First-principles data

LDA gives polar Pca2₁ Hf₀.₅Zr₀.₅O₂ with cation-site fractions of 9.38% La and 9.38% V (fully relaxed Hf₁₃Zr₁₃La₃V₃O₆₄ supercell, one special quasi-random structure) (remark: not checked against measurements) a mean optical permittivity of 5.61. LDA gives polar orthorhombic (Pca21) ZrO₂ with Al on 3.12% of the cation sites and H on 1.56% of the anion sites (fully relaxed Zr₃₁AlO₆₃H supercell, one special quasi-random structure) (remark: not checked against measurements) a mean optical permittivity of 5.47. LDA predicts that polar Pca2₁ HfO₂ with cation-site fractions of 6.25% Mg and 6.25% W (fully relaxed Hf₂₈Mg₂W₂O₆₄ supercell, one special quasi-random structure) (remark: not checked against measurements) has a mean optical permittivity of 5.27. HSE06 predicts that monoclinic (P21/c) Hf0.5Zr0.5O2 with Al on 9.38% of the cation sites and V on 9.38% of the cation sites (stress-free, one quasi-random Hf13Zr13Al3V3O64 cell) (remark: not checked against measurements) has a mean optical permittivity of 4.46. r2SCAN gives polar Pca2₁ ZrO₂ with cation-site fractions of 3.12% Ba and 3.12% Mo (fully relaxed Zr₃₀BaMoO₆₄ supercell, one special quasi-random structure) (remark: not checked against measurements) a mean optical permittivity of 5.07. PBEsol gives tetragonal (P42/nmc) HfO2 with Y on 12.5% of the cation sites and W on 6.25% of the cation sites (stress-free, one quasi-random Hf26Y4W2O64 cell) (remark: not checked against measurements; the tetragonal cell is distorted, and is tetragonal only on average) a mean optical permittivity of 5.19. r2SCAN predicts that m-phase Hf₀.₅Zr₀.₅O₂ (P21/c) containing calcium at 3.12% and tungsten at 3.12% of all cations (fully relaxed Hf₁₅Zr₁₅CaWO₆₄ supercell, one special quasi-random structure) (remark: not checked against measurements) has a mean optical permittivity of 4.74. r²SCAN+rVV10 gives monoclinic (P21/c) ZrO2 with Ga on 9.38% of the cation sites and V on 9.38% of the cation sites (stress-free, one quasi-random Zr26Ga3V3O64 cell) (remark: not checked against measurements) a mean optical permittivity of 5.06. r2SCAN predicts that polar Pca2₁ HfO₂ with cation-site fractions of 3.12% Sr and 3.12% W (fully relaxed Hf₃₀SrWO₆₄ supercell, one special quasi-random structure) (remark: not checked against measurements) has a mean optical permittivity of 4.75. LDA gives tetragonal P42/nmc ZrO₂ with Mg and Ta substituting 6.25% and 12.5% of the cations, respectively (fully relaxed Zr₂₆Ta₄Mg₂O₆₄ supercell, one special quasi-random structure) (remark: not checked against measurements) a mean optical permittivity of 5.55. r²SCAN+rVV10 gives monoclinic (P21/c) ZrO2 with Ge on 6.25% of the cation sites and Sn on 6.25% of the cation sites (stress-free, one quasi-random Zr28Ge2Sn2O64 cell) (remark: not checked against measurements) a mean optical permittivity of 4.80. PBEsol predicts that aluminum-doped tetragonal ZrO₂ (P42/nmc) with a dopant cation fraction of 12.5%, compensating oxygen vacancies at a site fraction of 3.12% and the dopants filling neighboring cation planes one by one along the polar phase's c direction (unstrained Zr₂₈Al₄O₆₂ supercell) (remark: not checked against measurements; the cell is held, and may deform if free; the atoms moved further after the cell was relaxed, which leaves some stress) has a mean optical permittivity of 5.23. r²SCAN+rVV10 gives polar orthorhombic (Pca21) ZrO₂ with C on 1.56% of the anion sites and compensating vacancies on 1.56% of the O sites (unstrained Zr₃₂CO₆₂ supercell) (remark: not checked against measurements) a mean optical permittivity of 5.20. HSE06 gives polar Pca2₁ HfO₂ with cation-site fractions of 3.12% Si and 3.12% Ce (fully relaxed Hf₃₀SiCeO₆₄ supercell, one special quasi-random structure) (remark: not checked against measurements) a mean optical permittivity of 4.42. HSE06 gives monoclinic (P21/c) HfO2 with Al on 9.38% of the cation sites and V on 9.38% of the cation sites (stress-free, one quasi-random Hf26Al3V3O64 cell) (remark: not checked against measurements) a mean optical permittivity of 4.37. HSE06 predicts that Ho-substituted m-phase ZrO₂ (P21/c) with a Ho cation fraction of 12.5% and a compensating O-vacancy fraction of 3.12% (fully relaxed Zr₂₈Ho₄O₆₂ supercell, one special quasi-random structure) (remark: not checked against measurements) has a mean optical permittivity of 4.38.